Formula; Space group; Functional; Remark; Logarithmic volume derivative of the magnetic moment; Bulk modulus of elasticity [GPa]
BaCrF7; P21/c; r2SCAN+U; -; 0.05; 34.5
Cu₈O₇; I4̄m2, No. 119; DFT-r2SCAN; -; 0.17; 126
Fe₂₁Al₂B₆; Fm3̄m, No. 225; DFT-r2SCAN; -; 0.86; 181
YFeC; Imma, No. 74; DFT-r2SCAN; -; 1.76; 101
Y2MgSn; P4/mmm; DFT-r2SCAN; -; 1.13; 54.8
CoPd₂Te₄; C2/m, No. 12; DFT-r2SCAN; -; 2.44; 68.8
B2 PrHg; -; DFT-r2SCAN; 4f moments left out; 0.19; 60.4
La₃MnGa₃; C2/m, No. 12; DFT-r2SCAN; -; 0.44; 50.8
Zr₄MnGa₃; Pmm2, No. 25; DFT-r2SCAN; -; 1.11; 110
MgCoNi; Imma, No. 74; DFT-r2SCAN; -; 0.65; 127
MnRh₂IrO₈; Cmmm, No. 65; r2SCAN+U; -; 1.67; 255
WFe₂Pt; I4̄m2, No. 119; DFT-r2SCAN; -; 1.42; 235
Sc₆Co₅Ir; Cmmm, No. 65; DFT-r2SCAN; -; 1.85; 110
LaYCo₄; Pmmm, No. 47; DFT-r2SCAN; -; 0.89; 93.3
FeCr₂IrO₈; Cmmm, No. 65; r2SCAN+U; -; 1.37; 220
Ti₆PdAu; Pm3̄, No. 200; DFT-r2SCAN; -; 3.72; 141
Ti₂Sn; Cmcm, No. 63; DFT-r2SCAN; -; 2.65; 103
TiRhSn; P6₃/mmc, No. 194; DFT-r2SCAN; -; 6.99; 158
Y₅InGe₂; I4/mcm, No. 140; DFT-r2SCAN; -; -0.80; 62.3
YTiSb; P4/nmm, No. 129; DFT-r2SCAN; -; 1.43; 87.9
MnRhTiSe₄; Cm, No. 8; DFT-r2SCAN; -; 0.41; 67.4
Mn₄GaSiC₂; P6̄m2, No. 187; DFT-r2SCAN; -; 0.95; 177
In₈IrO₈; Fm3̄m, No. 225; DFT-r2SCAN; -; 0.36; 133
Cu2MnSn3S8; R-3m; DFT-r2SCAN; -; 0.11; 70.5